DFT results

r2SCAN+rVV10 predicts that a restructured, hydroxylated tetragonal-phase SrTiO3(001) slab, SrO-terminated, with OH bridging pairs of Sr and lattice OH, with 0.8 HF per square nanometre adsorbed (cell area 1.21 nm²) (remark: a rebuilt layer, which a real surface needn't reach; from a provisional projection) has a mean ICOHP per H-O bond, added H with 1 O neighbors of -8.65 eV and a mean ICOBI per H–O bond, added H with 1 O neighbors of 0.67.

r2SCAN ΔSCF on r2SCAN+rVV10 geometries gives a C atom (in C3H8AlO2; bonded to 3 H and C; one of 2 alike) of the adsorbed product of the step O-AlMe(OiPr)* + H2O → O-Al(OH)(OiPr)* + CH4 (earlier: AlMe2(OiPr) monomer binds at O-H and loses Me as CH4) on OH-terminated m-HfO2(-111) (terminal OH: 2.3 nm⁻², bridging OH: 2.3 nm⁻²) (adsorbed at a surface density of 0.76 × 10¹⁴ per cm²) (remark: not checked against measurements; the product may have lower forms) a C 1s binding energy shift relative to C bonded to 3 H and C in gas-phase AlMe2(OiPr) of -0.52 eV, an initial-state part of the C 1s shift (relative to C bonded to 3 H and C in gaseous AlMe2(OiPr)) of 0.52 eV and a final-state relaxation contribution to the C 1s core-level shift, referenced to C bonded to 3 H and C in the free AlMe2(OiPr) molecule of -1.04 eV.

finite-field PBEsol predicts that those unreacted O-H bonds that were held in place (3 per cell) around the step O-H* + Si(nPr)(OMe)3 → O-Si(nPr)(OMe)2* + MeOH on amorphous SiO2 slab bearing 4.1 OH per square nanometer of surface (simulation cell of 1.5 nm²) (remark: not checked against measurements; one small patch, and a learned potential made the glass; another conformer than in r2SCAN+rVV10; the product may have lower forms; each bond is taken as a local mode) has a post-reaction IR intensity summed over their stretching modes, with the field perpendicular to the surface of 24 km/mol.

PBEsol gives atomic B_ads on the (100) face of copper (Cu) (Fm-3m) (non-reconstructed (9 -1 1) slab, steps ∥ [011], 11.4 Å terraces, 7.6 Å of step per B atom) (remark: the same calculation in r2SCAN+rVV10 missed its lab check; the binding is too near zero to tell its sign) an energetic preference for the best step site over the best terrace site (positive for accumulation at steps) of 0.04 eV, a ΔE_step per unit step length (B, terrace → step) of -5 meV/Å, a dilute-limit Boltzmann estimate of log10(best step site occupancy/best terrace site occupancy) at 25 °C of 0.7, a dilute-limit Boltzmann estimate of log10(best step site occupancy/best terrace site occupancy) at 200 °C of 0.4 and a dilute-limit Boltzmann estimate of log10(best step site occupancy/best terrace site occupancy) at 400 °C of 0.3.

DD-RSH-CAM gives the point defect N_i in ζ-niobia (remark: the guest may have taken a host atom's site; this charge state isn't settled) a shortest N–O bond length, q = +5 of 1.18 Å.

r2SCAN+rVV10 on rev-vdW-DF2 geometries predicts that an ordered monolayer of the alkyne C12H5F17 (R-C≡CH → RCC* + ½ H2, R = 1H,1H,2H,2H-perfluorodecyl) on pristine (111) facet of Ag (molecules packed at 2.78 per nm², 1 to a cell) (remark: not checked against measurements) has a monolayer formation energy per molecule from the uncoated substrate and the vapor (negative values favorable) of -1.06 eV and a work function Φ of the uncoated substrate of 4.53 eV.

r2SCAN+rVV10 gives the reaction La-O + NH3 → La-NH2 + H-O of one molecule with one La-O bond in glassy La2Si2O7 (at the bond with the lowest TS energy found) (remark: barely checked against measurements; a learned potential made the glass; probably about 0.2 eV too low, to judge by coupled cluster on molecules; the search is unsure in glasses with a metal; the attacked bond doesn't fully break) an activation energy Ea from the lowest-energy pre-reaction state at the bond of 1.05 eV.

HSE06 on r2SCAN geometries gives an H atom (of a hydroxyl; nearest O at 0.973 and 2.10 Å; its O has Zn at 1.97 Å (which has 4 O), Zn at 2.10 Å (3 O), Zn at 2.12 Å (4 O)) at interstitial H (charge -1; as a hydroxyl; nearest metals Zn at 2.6 Å, Zn at 2.7 Å, Zn at 2.9 Å, Ga at 3.0 Å and In at 3.2 Å) in a-In–Ga–Zn–O with cation ratio In:Ga:Zn = 1:3:6 (remark: such values missed their lab check, which had only other elements; a learned potential made the glass; it may ionize in a larger cell; metals trap two of the electrons, and in HSE06 such forms are almost never as stable as charge +1) a ²H QCC (C_Q) of 0.277 MHz and an EFG asymmetry parameter η of 0.03.